Computed values

NaPO3NH3 (P63) | DFT-r2SCAN | rms atomic displacement of sodium per Cartesian direction at 298 K: 0.112 angstrom | rms atomic displacement of phosphorus per Cartesian direction at 298 K: 0.085 angstrom | rms atomic displacement of oxygen per Cartesian direction at 298 K: 0.107 angstrom | rms atomic displacement of nitrogen per Cartesian direction at 298 K: 0.098 angstrom | rms atomic displacement of hydrogen per Cartesian direction at 298 K: 0.150 angstrom
A-type Y2O3 (P-3m1), O interstitial (O_{i}) | r2SCAN with HSE06 band edges | trap level Et − Ev (2+/0): 0.04 eV
GeI2 on BiITe | HSE06 with a spin-orbit shift | computed energy gap of BiITe: 0.974 eV | computed energy gap of GeI2: 2.665 eV
YTa6Cl18 (R-3) | r2SCAN+rVV10 | E_form: -1.8 eV/atom
AuGeP2 (I-42d) | DFT-r2SCAN | zz component of the Au electric-field-gradient tensor in its principal axis system: 8.04 ×10²¹ V/m² | EFG asymmetry parameter η at the Au site: 0.00 | magnitude of the Au quadrupole coupling constant: 106 MHz | highest NQR transition frequency for Au: 53.2 MHz
PdPtAuAl (P4mm) | DFT-r2SCAN | zz component of the Pt electric-field-gradient tensor in its principal axis system: 7.56 ×10²¹ V/m² | EFG asymmetry parameter η at the Pt site: 0.00
Bi2AuPd5 (Pmma) | DFT-r2SCAN | zz component of the Au electric-field-gradient tensor in its principal axis system: 1.60 ×10²¹ V/m² | EFG asymmetry parameter η at the Au site: 0.28 | magnitude of the Au quadrupole coupling constant: 21.2 MHz | highest NQR transition frequency for Au: 10.7 MHz
Mn2VO5 (C2/c) | r2SCAN+U shifted to the HSE06 gap | direct optical absorption coefficient α at λ = 589 nm: 16 per μm